Simulation summary

1. polar Pca2₁ phase of Hf0.5Zr0.5O2 with 12.5 cat.% La and compensating vacancies on 3.12% of O sites, (111) film at 0% biaxial strain, one quasi-random Hf14Zr14La4O62 cell, lowest unconstrained path found for polarization reversal in 32 formula units: r2SCAN+rVV10 (remark: not checked against measurements; the saddle is unconfirmed; may be too low) polarization switching barrier 63.8 meV per formula unit
2. polar Pca2₁ phase of ZrO2 with 3.12 cat.% Sc and Cl on 1.56% of anion sites, stress-free, one quasi-random Zr31ScO63Cl cell, uniform polarization reversal with the polar and spacer layers swapping roles: r2SCAN+rVV10 (remark: not checked against measurements; the band's highest image may be no saddle; another path to the same state is lower) polarization switching barrier 95.7 meV per formula unit
3. wurtzite AlN alloyed with Zn and Si at 16.7% and 16.7% of the cation sites, respectively, (0001) film at +1% biaxial strain, one quasi-random Al32Zn8Si8N48 cell, lowest unconstrained path found for polarization reversal in 48 formula units: HSE06 on r2SCAN+rVV10 geometries (remark: not checked against measurements) polarization switching barrier 88.9 meV per formula unit
4. Al/Ta co-substituted Pca2₁ Hf0.5Zr0.5O2 (Al on 6.25% of cation sites, Ta on 6.25% of cation sites), (001) film at 0% biaxial strain, one quasi-random Hf14Zr14Al2Ta2O64 cell, uniform polarization reversal through the tetragonal structure: r²SCAN (remark: not checked against measurements; the tetragonal structure is distorted) polarization switching barrier 35.4 meV per formula unit, energy of the switched state relative to the initial state, with the dopant sites unchanged 2.7 meV per formula unit, half of the polarisation reversal 2P_s along the c-axis 45.2 μC cm⁻²